First-principles data

A neutral Co vacancy in Co8NiB2Si4 in I-42m (30-atom cell) was studied in PBEsol, where its average DOS within approximately ±0.4 eV of the Fermi level equals 0.821 states/eV per atom. Within LDA, orthorhombic TiCoPtCu in Pmmm, No. 47 is found to have an average DOS within approximately ±0.4 eV of the Fermi level of 0.419 states/eV per atom. A substitutional Cr impurity at the vanadium site (Cr_V) in tetragonal V2PtSi2 in P4/mbm, No. 127 (1/12 substitution) was studied in PBEsol, where its average DOS within approximately ±0.4 eV of the Fermi level equals 0.766 states/eV per atom, its near-EF spin polarization equals 5.56 %, its total magnetic moment per cell equals 2.39 μ_B and its maximum site-projected spin moment equals 1.718 μ_B. Within r2SCAN, Pd8CuGe2 in Immm is found to have an average DOS within approximately ±0.4 eV of the Fermi level of 0.470 states/eV per atom. Within PBEsol, a substitutional Zr impurity at the Y site (Zr_Y) (next to 12 Si) in hexagonal Y2PtSi3 in P6/mmm, No. 191 (1/8 substitution) is found to have an average DOS within approximately ±0.4 eV of the Fermi level of 0.328 states/eV per atom. Within PBEsol, neutral antisite B on the Fe sublattice (B_Fe) (next to 4 B, 1 Co, 3 Fe and 7 Ni) in orthorhombic Fe4CoNi3B4 in Amm2, No. 38 (36-atom supercell) is found to have an average DOS within approximately ±0.4 eV of the Fermi level of 0.883 states/eV per atom, a near-EF spin polarization of -25.95 %, a total magnetic moment per cell of 20.12 μ_B and a maximum site-projected spin moment of 1.787 μ_B. Within MS0, orthorhombic copper(II) cyanamide in Cmcm, No. 63 is found to have an average DOS within approximately ±0.4 eV of the Fermi level of 0.263 states/eV per atom. Within PBEsol, a substitutional Ni impurity at the Ir site (Ni_Ir) in tetragonal CaMnIrGe2 in I-4m2, No. 119 (11.1% Ni doping) is found to have an average DOS within approximately ±0.4 eV of the Fermi level of 0.492 states/eV per atom, a near-EF spin polarization of -18.70 %, a total magnetic moment per cell of 22.73 μ_B and a maximum site-projected spin moment of 2.665 μ_B. A neutral Hf monovacancy (V_Hf) (site 1 of 3) in rhombohedral Hf6C5 in R-3m, No. 166 (33-atom supercell) was studied in HSE12s, where its average DOS within approximately ±0.4 eV of the Fermi level equals 0.269 states/eV per atom. A substitutional Cl impurity at the Se site (Cl_Se) (next to 1 Nb and 2 Ti) in a sheet of Nb2TiSe6 (1/18 substitution) was studied in GFN1-xTB (tight binding), where its average DOS within approximately ±0.4 eV of the Fermi level equals 0.951 states/eV per atom. A substitutional Sr impurity at the Y site (Sr_Y) in tetragonal YB2C2 in I4/mcm, No. 140 (1/8 substitution) was studied in HSE06, where its average DOS within approximately ±0.4 eV of the Fermi level equals 0.140 states/eV per atom. Within PBEsol, Ba4La4Sb3As in Amm2 (remark: doubtful: it relaxed to a cell whose proportions differ from the given one's by over 8%) is found to have an average DOS within approximately ±0.4 eV of the Fermi level of 1.072 states/eV per atom, an isotropic shear modulus μ (Hill approximation) of 15.48 GPa, a polycrystalline Young's modulus (Hill) of 40.51 GPa, a maximum zone-centre phonon frequency ω_max of the modelled cell of 128.6 cm^-1, a mixing energy relative to BaLaSb and BaLaAs in the I4/mmm structure of 7.144 meV atom⁻¹ and a νH of 0.308. Within PBEsol, a neutral Ge interstitial (Ge_i) in tetragonal NbGeAs in P4/nmm, No. 129 (24-atom supercell) is found to have an average DOS within approximately ±0.4 eV of the Fermi level of 0.380 states/eV per atom. A substitutional H impurity at the O site (H_O) in hexagonal Zr3O in P6322, No. 182 (1/6 substitution) was studied in AM05, where its average DOS within approximately ±0.4 eV of the Fermi level equals 0.757 states/eV per atom. A neutral Mg monovacancy (V_Mg) (14-fold site) in rhombohedral Mg4Rh2AuCu in R-3m, No. 166 (32-atom supercell) was studied in r2SCAN+SOC, where its average DOS within approximately ±0.4 eV of the Fermi level equals 0.349 states/eV per atom. Within r2SCAN+SOC, K substituting for Sr in BaSrMgTaO6 in F-43m (1 in 4) is found to have an average DOS within approximately ±0.4 eV of the Fermi level of 0.742 states/eV per atom. Within LDA, trigonal ZrNi3Zn2 in P-3m1, No. 164 is found to have an average DOS within approximately ±0.4 eV of the Fermi level of 0.638 states/eV per atom. Within mBEEF, W substituting for Zr in ScHfZr2N in P2/m (1 in 12) is found to have an average DOS within approximately ±0.4 eV of the Fermi level of 0.886 states/eV per atom. Within BEEF-vdW, a substitutional Cd impurity at the Al site (Cd_Al) in trigonal Ti2TaAlC2 in P-3m1, No. 164 (12.5% Cd doping) is found to have an average DOS within approximately ±0.4 eV of the Fermi level of 0.357 states/eV per atom. orthorhombic HfTiV2Ge2 in Cmcm, No. 63 was studied in BEEF-vdW, where its average DOS within approximately ±0.4 eV of the Fermi level equals 0.650 states/eV per atom. Within HSE06, a neutral Si monovacancy (V_Si) (9-fold site) in hexagonal MgRh6Si4 in P-6m2, No. 187 (33-atom supercell) is found to have an average DOS within approximately ±0.4 eV of the Fermi level of 0.375 states/eV per atom. Within GFN1-xTB (tight binding), Pt substituting for Ti in NiAs-type TiSe in P63/mmc (1 in 18) is found to have an average DOS within approximately ±0.4 eV of the Fermi level of 3.545 states/eV per atom. Within r2SCAN, a neutral Pt monovacancy (V_Pt) in tetragonal Mo5Pt4 in I4/mmm, No. 139 (27-atom supercell) is found to have an average DOS within approximately ±0.4 eV of the Fermi level of 0.828 states/eV per atom. Within PBEsol, VMoPt12Pd2 in I4/mmm is found to have an average DOS within approximately ±0.4 eV of the Fermi level of 1.061 states/eV per atom, an isotropic shear modulus μ (Hill approximation) of 104.8 GPa, a polycrystalline Young's modulus (Hill) of 279.3 GPa, a maximum zone-centre phonon frequency ω_max of the modelled cell of 206.7 cm^-1, a mixing energy relative to VPt6Pd and MoPt6Pd in the P4/mmm structure of -0.717 meV atom⁻¹ and a νH of 0.333. Within LDA, Sr substituting for Ca in Ca2IrSn8 in P4/mmm (1 in 8) is found to have an average DOS within approximately ±0.4 eV of the Fermi level of 0.412 states/eV per atom. Within LDA, a substitutional Mn impurity at the Cr site (Mn_Cr) in tetragonal CrRhPtPd in P4mm, No. 99 (1/8 substitution) is found to have an average DOS within approximately ±0.4 eV of the Fermi level of 0.967 states/eV per atom, a near-EF spin polarization of -1.60 %, a total magnetic moment per cell of 0.724 μ_B and a maximum site-projected spin moment of 2.267 μ_B. A neutral Ca monovacancy (V_Ca) in tetragonal CaLaY2Ru in P4/mmm, No. 123 (30-atom supercell) was studied in EV93, where its average DOS within approximately ±0.4 eV of the Fermi level equals 1.042 states/eV per atom. HfZrTaSe6 in P3m1 was studied in OFR2, where its average DOS within approximately ±0.4 eV of the Fermi level equals 0.285 states/eV per atom. Within PBEsol, orthorhombic FePtO3 in Cmmm, No. 65 (remark: doubtful) is found to have an average DOS within approximately ±0.4 eV of the Fermi level of 0.537 states/eV per atom and a near-EF spin polarization of -82.82 %. Within HSE06, SrRhGe3 in I4mm is found to have an average DOS within approximately ±0.4 eV of the Fermi level of 0.318 states/eV per atom. Within r2SCAN+SOC, a substitutional Mn impurity at the Cu site (Mn_Cu) (site 1 of 2) in hexagonal YbCu2 in P63/mmc, No. 194 (1/24 substitution) (remark: doubtful) is found to have an average DOS within approximately ±0.4 eV of the Fermi level of 0.488 states/eV per atom. Within LDA, cubic V6RuPd in Pm-3, No. 200 is found to have an average DOS within approximately ±0.4 eV of the Fermi level of 0.998 states/eV per atom.